{"compound": "wurtzite GaN with B on 12.5% of the cation sites", "system": "stress-free, one quasi-random Ga42B6N48 cell", "method": "r²SCAN+rVV10", "average volume per cation [Å³]": 21.03, "unit-cell c/a ratio": 1.632, "ū (cell-averaged internal parameter)": 0.3766}
{"compound": "amorphous InGaZnO4 of low density (5.53 g/cm³)", "system": "O atom (bonded to 2 In and 1 Ga at 1.86 to 2.10 Å) (the higher in coupling of 2 such), defect-free, quenched sample 7", "method": "r²SCAN", "remark": "such values missed their lab check; a learned potential made the glass", "¹⁷O quadrupole coupling constant (C_Q) [MHz]": 6.67, "ηQ": 0.49}
{"compound": "4H-SiC (P63mc) doped with bismuth to 3.0×10²¹ cm⁻³ (6.25% of the carbon sites)", "system": "neutral dopant in a periodic supercell, hexagonal site with 4 Si neighbors, undoped r2SCAN lattice parameters, 3m site symmetry, without SOC", "method": "r²SCAN", "remark": "not checked against measurements; another form is close in energy, and other methods may prefer it; the conduction band edge is ill-defined", "minority-spin energy shift of the lowest split CBM component (doped minus undoped) [eV]": -2.836, "spectral weight (SW) of the lowest-energy minority-spin level arising from CBM splitting [%]": 8, "minority-spin CB edge shift (doped − undoped), second-lowest split level [eV]": -0.394, "spectral weight of the 2nd-lowest sublevel of the split CB edge for minority spin [%]": 16, "shift on doping of the third-lowest level into which the conduction band edge splits (minority spin) [eV]": -0.250, "spectral weight of the third-lowest level into which the conduction band edge splits (minority spin) [%]": 15}
{"compound": "fourth transition state in the aqueous cleavage of the Si-N bond of Si(OSiH3)(NH2)2-NHSiH3 (a cluster model of silicon oxynitride) by HF", "system": "3 further explicit waters, etchant at 1 mol/L, associative path; at this point: H transfer", "method": "ωB97M-V/SMD//B3LYP-D4", "Si(central)–N(leaving) Wiberg index": 0.41, "q_IAO(central Si) [e]": 1.80, "partial charge on the leaving nitrogen from intrinsic atomic orbital analysis [e]": -0.92}
{"compound": "solid Ga(NMe3)H3", "system": "molecular crystal, space group R3", "method": "rev-vdW-DF2", "remark": "this method missed its lab check on differences between like compounds; this functional's sublimation energies depend on the pseudopotentials", "ΔE_sub (static, no vibrations) [kJ mol⁻¹]": 66.0, "sublimation enthalpy ΔH_sub at 298 K [kJ mol⁻¹]": 61.0, "energy required to separate the crystal into isolated molecules frozen at their crystal geometry [kJ mol⁻¹]": 71.1, "monomer relaxation energy E(optimized) − E(crystal geometry) [kJ mol⁻¹]": -5.1}
{"compound": "short-circuited metal-insulator-metal stack of W(110), tetragonal P42/nmc Hf₀.₅Zr₀.₅O₂(100) and W(110)", "system": "8 cation planes thick, ordered alloy, clamped to the polar phase's lattice, pseudocubic indices, fourfold axis in the plane along the polar phase's long axis, bcc W strained to fit the film, abrupt single-domain model", "method": "HSE06 band edges on the r²SCAN+rVV10 line-up", "remark": "this method missed its lab check", "mean electron SBH of the two contacts [eV]": 1.60, "two-interface average hole barrier Φh [eV]": 4.39}
{"compound": "amorphous SiO₂ with 4.1×10¹⁴ OH/cm²", "system": "tetrakis(dimethylamido)hafnium adsorbed on a full inhibitor layer of butanoic acid (bound by nPrCOOH + OH* → C4H7O2* + H2O; 3.4 per nm²), supercell area of 1.45 nm²", "method": "optB88-vdW//r²SCAN+rVV10", "remark": "not checked against measurements; one patch of a glass that a learned potential made; the slab has a lower form", "molecular adsorption energy (negative if bound) [eV]": -1.18}
{"compound": "an intermediate of the gas-phase ligand exchange CoCl2 + AlH3 → CoHCl + AlH2Cl", "system": "quartet, with both the old and the new bonds", "method": "r²SCAN-D4//ωB97X-D3(BJ)", "remark": "not checked against measurements", "relative enthalpy at 298 K (vs. separated reactants) [kJ mol⁻¹]": -153.0}